{"compound": "chalcopyrite silver gallium telluride", "system": "Au substituting for Ag, 1/8 substitution", "method": "r2SCAN meta-GGA", "substitution energy [eV]": 0.3}